{"formula": "Y₂FeSn₆", "sg": "Cmmm, orthorhombic", "xc": "r2SCAN", "density of states at the Fermi energy including spin-orbit interaction [per eV per atom]": 0.39}
{"formula": "CaPt₂Ge₂", "sg": "C2/m, monoclinic", "xc": "r2SCAN", "density of states at the Fermi energy including spin-orbit interaction [per eV per atom]": 0.30}
{"formula": "BaAg₈Te₆", "sg": "R3̄, rhombohedral", "xc": "r2SCAN+rVV10", "density of states at the Fermi energy including spin-orbit interaction [per eV per atom]": 0.50}
{"formula": "La₆Sb₃AsS₂", "sg": "C2/m, monoclinic", "xc": "r2SCAN+rVV10", "density of states at the Fermi energy including spin-orbit interaction [per eV per atom]": 0.37}
{"formula": "BaPdCuSn₂", "sg": "P4/nmm, tetragonal", "xc": "r2SCAN", "density of states at the Fermi energy including spin-orbit interaction [per eV per atom]": 0.50}
{"formula": "SrZrBi₂", "sg": "R3̄m, rhombohedral", "xc": "r2SCAN+rVV10", "density of states at the Fermi energy including spin-orbit interaction [per eV per atom]": 0.26}
{"formula": "ThAgSn", "sg": "P6₃/mmc, hexagonal", "xc": "r2SCAN", "density of states at the Fermi energy including spin-orbit interaction [per eV per atom]": 0.53}
{"formula": "Ti2Au8Zn", "sg": "C2/m", "xc": "r2SCAN", "density of states at the Fermi energy including spin-orbit interaction [per eV per atom]": 0.41}
{"formula": "WPt₅Cu₂", "sg": "I4/mmm, tetragonal", "xc": "r2SCAN", "density of states at the Fermi energy including spin-orbit interaction [per eV per atom]": 0.88, "cohesive energy including spin-orbit coupling [eV/atom]": 5.33}
{"formula": "TaFe", "sg": "Pm3̄m, cubic", "xc": "r2SCAN", "density of states at the Fermi energy including spin-orbit interaction [per eV per atom]": 0.59, "cohesive energy including spin-orbit coupling [eV/atom]": 6.12}
{"formula": "Ca₂InSbAs", "sg": "P2₁/m, monoclinic", "xc": "r2SCAN+rVV10", "density of states at the Fermi energy including spin-orbit interaction [per eV per atom]": 0.16}
{"formula": "Chevrel-phase SnMo₆S₈", "xc": "r2SCAN", "density of states at the Fermi energy including spin-orbit interaction [per eV per atom]": 0.69}